Computed values

Formula; System; Method; Zero-point vibrational energy [eV]
gaseous VS2⁺; triplet, rearranged, cation of: vanadium disulfide; ωB97X-D3(BJ); 0.080